With DFT-LDA, we obtain for orthorhombic S₈TiV₃ in Immm (remark: doubtful: it includes the strain energy of another functional's geometry) an enthalpy of mixing ΔH_mix from the P42/mnm end members TiS₂ and VS₂ of 10.23 meV/atom.